Calculated properties

At the r2SCAN meta-GGA level, BiCu2GaSe4 (space group I-42m) (remark: signs depend on the cell's orientation) shows a d14 (SHG) of -44.9 pm/V.
According to r2SCAN meta-GGA, HfTi2Pd4Sb4 (space group I-42m) (remark: signs depend on the cell's orientation) has a d14 (SHG) of -52.5 pm/V.
According to r2SCAN meta-GGA, 4H-stannic selenide (remark: signs depend on the cell's orientation) has a d31 (SHG) of -47.6 pm/V and a d33 (SHG) of -14.1 pm/V.
At the r2SCAN meta-GGA level, Bi10O12(SeO4)3 (space group C2) (remark: signs depend on the cell's orientation) shows a d23 (SHG) of 1.53 pm/V, a d22 (SHG) of 0.60 pm/V, a d16 (SHG) of -0.49 pm/V and a d14 (SHG) of 0.25 pm/V.
According to r2SCAN meta-GGA, AlHfIrMg (space group F-43m) (remark: signs depend on the cell's orientation) has a d14 (SHG) of -16.9 pm/V.
According to r2SCAN meta-GGA, Cs2LiO4V (space group Cmc21) (remark: signs depend on the cell's orientation) has a d31 (SHG) of 2.94 pm/V, a d33 (SHG) of -2.06 pm/V and a d32 (SHG) of -0.75 pm/V.
At the r2SCAN meta-GGA level, BaLaNbO6Zn (space group P1) (remark: signs depend on the cell's orientation) shows a d16 (SHG) of 1.32 pm/V, a d13 (SHG) of 0.31 pm/V, a d32 (SHG) of 0.15 pm/V and a d14 (SHG) of -0.05 pm/V.
At the r2SCAN meta-GGA level, BaCa2Mo2O12Sr3 (space group R3m) (remark: signs depend on the cell's orientation) shows a d33 (SHG) of -2.34 pm/V, a d22 (SHG) of -0.42 pm/V and a d31 (SHG) of 0.21 pm/V.